Calculated properties

HSE06 gives the Ti3Zn2O (001) surface in P4132 (6.7 Å film) an electron work function of 3.7 eV.

HSE03 gives the (100) surface of LaAuGaAl2 in Imm2 (6.5 Å film) an electron work function of 3.9 eV.

HSE06 predicts that the PdCuAsO (100) surface in P4/nmm (3.9 Å film) (remark: doubtful) has an electron work function of 5.1 eV.

r²SCAN gives a (100) film of HfNbAg (about 8 Å thick, with Li for the outermost Ag) an electron work function of 3.3 eV.

PBEsol gives the (10-10) surface of Pt2Te in P63/mmc (13.5 Å film) an electron work function of 5.0 eV.

HSE06+D3(BJ) predicts that a free-standing 2D crystal of VSn2Se6 in R-3 (1 layer) (remark: not the ground state; doubtful) has an electron work function of 5.9 eV.

r2SCAN+D3(BJ)-ATM gives the Rh3Al4 (10-11) surface in R-3m (10.7 Å film) an electron work function of 4.2 eV.

vdW-DF3-opt1 predicts that the MgPt5Ag2 (100) surface in I4/mmm (5.9 Å film) has an electron work function of 5.2 eV.

PBEsol gives the Pt2Cu (100) surface in Cmcm (5.6 Å film) an electron work function of 5.4 eV.

HSE06 gives the TaPtCuZn (110) surface in F-43m (8.7 Å film) an electron work function of 4.5 eV.

PBEsol gives the Co3Cu4 (11-20) surface in R3m (6.2 Å film) an electron work function of 4.5 eV.

r²SCAN predicts that the YAsTe (001) surface in Pnma (4.0 Å film) has an electron work function of 5.2 eV.

PBEsol+D3(BJ) predicts that a film with its surfaces parallel to the (001) planes of AuCuIn (about 14 Å thick (on the ordered crystal's own axes), with Sn for the outermost In) (remark: doubtful) has an electron work function of 4.5 eV.

PBEsol predicts that a film with its surfaces parallel to the (110) planes of Zr4FeAg (about 9 Å thick) has an electron work function of 3.3 eV.

r2SCAN+rVV10 predicts that the MoCu (110) surface in P4/mmm (5.4 Å film) has an electron work function of 4.3 eV.

LDA predicts that the Sc3AgAl3Ge2 (10-10) surface in P-62m (5.8 Å film) has an electron work function of 3.5 eV.